{"compound": "O vacancy close to the SiO2/Si0.75Ge0.25(001) interface, with unstrained Si0.75Ge0.25", "system": "2-coordinate site (bonded to Si) in a-SiO2, 3.1 Å away from interface 1, electron chemical potential at the Si0.75Ge0.25 VBM, O2 molecules as reservoir", "method": "HSE06 hybrid DFT", "remark": "one site in one model; not checked against measurements", "defect formation energy in charge state +1 [eV]": 7.99, "defect formation energy in charge state 0 [eV]": 5.58}
{"compound": "atomic H adsorbed on Ni-terminated δ-Ni2Si(100) (axes b < a < c) precovered with 5.7 CO per nm²", "system": "1.05 nm² cell", "method": "RPBE//rev-vdW-DF2", "remark": "the same calculation in rev-vdW-DF2 missed its lab check on clean surfaces", "formation energy with H2(g) as the reference state [eV]": -0.03, "shift in adsorption energy vs. the clean surface (positive if weaker) [eV]": 0.16}
{"compound": "Rh(cyclo[C(CH2)CHCHCHCH])(chd) adsorbed on Rh(100)", "system": "chd: 1,3-cyclohexadiene", "method": "r²SCAN+rVV10//rev-vdW-DF2", "remark": "the same calculation in rev-vdW-DF2 missed its lab check; an adsorbate's ring lies on the surface, and has nearly left its metal; some starts fell apart, so it may be short-lived", "formation energy with Rh(s), CH4(g) and H2(g) as reference states [eV]": 9.65}
{"compound": "additional H atom adsorbed on the Al-terminated (100) surface of RuAl carrying 13.0 preadsorbed H per nm²", "system": "cell cross-section 1.07 nm^2", "method": "r²SCAN+rVV10//rev-vdW-DF2", "remark": "the same calculation in rev-vdW-DF2 missed its lab check on clean surfaces", "formation energy with H2(g) as the reference state [eV]": -0.25, "shift in adsorption energy vs. the clean surface (positive if weaker) [eV]": -0.15}
{"compound": "OH* on Ir(111) at an acac precoverage of 3.1 nm⁻²", "system": "1.61 nm² cell, acac: acetylacetonate", "method": "optB88-vdW//rev-vdW-DF2", "remark": "the same calculation in rev-vdW-DF2 missed its lab check on clean surfaces; the layer rearranges into a lower form than its reference; an adsorbed state may be short-lived; the layer has a lower arrangement that the search missed; the search may have missed a lower arrangement of the layer", "ΔEf [H2O(g)/H2(g) reference] [eV]": 0.16}
{"compound": "interstitial O near the interface of ZrO2/SiO2 on Si(001)", "system": "2.4 Å into the amorphous SiO2 from interface 3, the second interface of SiO2 with ZrO2, bonded to 2 Si at charge 0, bonded to 2 Si at charge -2, Fermi level at the VBM of Si, against O2 molecules", "method": "HSE06 hybrid DFT", "remark": "one site in one model; the defect moves or rebonds away from this site; not checked against measurements", "defect formation energy in charge state 0 [eV]": 0.95}
{"compound": "near-interface N_O in an a-HfO2/a-SiO2 stack", "system": "0.7 Å into the amorphous HfO2 from interface 1, at a site bonded to 1 Hf + 1 Si, Fermi level at the VBM of amorphous HfO2, against N2 molecules and O2 molecules", "method": "HISS", "remark": "one site in one model; not converged with the cell's size; not checked against measurements", "defect formation energy in charge state +3 [eV]": 2.24, "defect formation energy in charge state +2 [eV]": 2.05}
{"compound": "NH on the θ-CuAl2(101) surface terminated by Al and Cu", "method": "rev-vdW-DF2", "remark": "this method missed its lab check", "ΔEf [NH3(g)/H2(g) reference] [eV]": -0.68}
{"compound": "CHCHCH adsorbed on Si/Ti-terminated C54-TiSi2(131) (axes a < b < c)", "method": "optB88-vdW//rev-vdW-DF2", "remark": "the same calculation in rev-vdW-DF2 missed its lab check", "ΔEf [CH4(g)/H2(g) reference] [eV]": 2.37}
{"compound": "IrSi", "space_group": "No. 62", "system": "neutral iridium vacancy (V_Ir), chemical potentials bounded by the elemental phases or spontaneous vacancy formation, competing compounds not considered", "method": "PBEsol on r²SCAN geometries", "remark": "not checked against measurements", "formation energy under Ir-rich conditions [eV]": 1.80, "formation energy under Si-rich conditions [eV]": 0.34}
{"compound": "adsorbed SiH3SiH2SiH2 on NiSi(111) (mixed Ni/Si termination, CO precoverage 8.6 nm⁻²)", "system": "cell cross-section 1.16 nm^2", "method": "rev-vdW-DF2", "remark": "this method missed its lab check on clean surfaces; the surface itself rearranges; the layer rearranges into a higher form than its reference, and a lower one may exist", "ΔEf [SiH4(g)/H2(g) reference] [eV]": -0.42, "shift in adsorption energy vs. the clean surface (positive if weaker) [eV]": 0.63}
{"compound": "atomic H adsorbed on Si-terminated PtSi(011) (axes b < a < c) precovered with 2.5 H per nm²", "system": "cell cross-section 1.58 nm^2", "method": "rev-vdW-DF2", "remark": "this method missed its lab check on clean surfaces", "formation energy with H2(g) as the reference state [eV]": -0.64, "shift in adsorption energy vs. the clean surface (positive if weaker) [eV]": 0.01}
{"compound": "Pt(PF3) on Pt(111)", "method": "r²SCAN+rVV10//rev-vdW-DF2", "remark": "the same calculation in rev-vdW-DF2 missed its lab check", "formation energy ΔEf with respect to solid platinum and gaseous HF, PH3 and H2 [eV]": -2.61}
{"compound": "O vacancy near the monoclinic-ZrO2(001)/amorphous-SiO2 interface", "system": "3.5 Å into the monoclinic ZrO2 from interface 2, at a site bonded to 3 Zr, Fermi level at the VBM of monoclinic ZrO2, against O2 molecules", "method": "r2SCAN meta-GGA", "remark": "one site in one model; a nearby site is lower; a lower state of another sort isn't counted; not checked against measurements", "defect formation energy in charge state +1 [eV]": 3.09}
{"compound": "AlSc", "space_group": "No. 221", "system": "neutral scandium vacancy (V_Sc)", "method": "r2SCAN meta-GGA", "remark": "not checked against measurements", "defect formation energy with the Sc chemical potential set to bulk Sc [eV]": 1.25}
{"compound": "Zr(cyclo[C(CH3)CHCCHCH])(CH3O)(MeCp)(CH3) adsorbed on Al-terminated D023-ZrAl3(110)", "method": "optB88-vdW//rev-vdW-DF2", "remark": "the same calculation in rev-vdW-DF2 missed its lab check", "formation energy ΔEf with respect to solid zirconium and gaseous CH4, H2O and H2 [eV]": 9.33}
{"compound": "surface-bound SiFCH3 on (210)-oriented HfSi (silicon termination, axial lengths b < c < a)", "method": "RPBE//rev-vdW-DF2", "remark": "the same calculation in rev-vdW-DF2 missed its lab check", "energy of formation from CH4(g), SiH4(g), HF(g) and H2(g) [eV]": -0.83}
{"compound": "Hf_Si close to the HfO2–Si(001) interface", "system": "2.7 Å into the Si from interface 2, the lower (001) face of Si against HfO2, at a site bonded to 4 Si, Fermi level at the VBM of Si, against hcp Hf and Si", "method": "HSE06 hybrid DFT", "remark": "one site in one model; a hybrid's energy for a metal is a doubtful reference; not checked against measurements", "defect formation energy in charge state -1 [eV]": 3.40}
{"compound": "interstitial H near the Si(001)/Si2N2O interface", "system": "2.7 Å into the Si from interface 1, bonded to 1 N at charge +1, bonded to 1 Si at charge -1, Fermi level at the VBM of Si, against H2 molecules", "method": "HSE06 hybrid DFT", "remark": "one site in one model; its depth differs with its charge; not checked against measurements", "defect formation energy in charge state +1 [eV]": 0.13}
{"compound": "Ge on Si's site near the interface of HfO2/SiO2 on Si(001)", "system": "2.5 Å into the amorphous SiO2 from interface 2, the first interface of SiO2 with HfO2, at a site bonded to 4 O, Fermi level at the VBM of Si, against Ge and Si", "method": "HISS", "remark": "one site in one model; not checked against measurements", "defect formation energy in charge state 0 [eV]": 3.97}
{"compound": "missing O atom near the interface of an Al2SiO5 film on GaN(0001)", "system": "4.0 Å into the amorphous Al2SiO5 from interface 1, the Ga face, (0001), of GaN against Al2SiO5, at a site bonded to 2 Al + 1 Si, Fermi level at the VBM of GaN, against O2 molecules", "method": "HSE06 hybrid DFT", "remark": "one site in one model; a nearby site is lower; a lower state of another sort isn't counted; includes a wider rearrangement of the stack; a lower structure may be missing; not checked against measurements", "defect formation energy in charge state +2 [eV]": 0.45}
{"compound": "self-trapped holes (a peroxide at charge +2) in amorphous In-Zn oxide (In:Zn = 5:1)", "system": "on atoms within a few Å of an O site at the top of the valence band, originally bonded to Zn at 1.94 Å, In at 2.08 Å, In at 2.11 Å, Zn at 2.18 Å, Fermi level at the conduction band minimum, against the perfect film", "method": "HSE06 hybrid DFT", "remark": "a learned potential made the glass; not checked against measurements, and a related check on crystals missed; one site in one model", "formation energy in charge state +2 [eV]": 0.73}
{"compound": "N vacancy close to the SiO2/Al0.25Ga0.75N interface for the two polar orientations of Al0.25Ga0.75N", "system": "0.7 Å into the Al0.25Ga0.75N from interface 2, the N face, (000-1), of Al0.25Ga0.75N against SiO2, at a site bonded to 1 Al + 2 Ga + 1 Si, Fermi level at the VBM of Al0.25Ga0.75N, against N2 molecules", "method": "HSE06 hybrid DFT", "remark": "one site in one model; the defect moves or rebonds away from this site; includes a wider rearrangement of the stack; not checked against measurements", "defect formation energy in charge state +3 [eV]": -2.95}
{"compound": "H_i near the SiO2/Si0.5Ge0.5(001) interface, Si0.5Ge0.5 strained to Si", "system": "8.6 Å into the Si0.5Ge0.5 from interface 1, bonded to 1 Ge + 1 Si at charge +1, bonded to 1 Si at charge -1, Fermi level at the VBM of Si0.5Ge0.5, against H2 molecules", "method": "HISS", "remark": "one site in one model; not checked against measurements", "defect formation energy in charge state -1 [eV]": 2.16}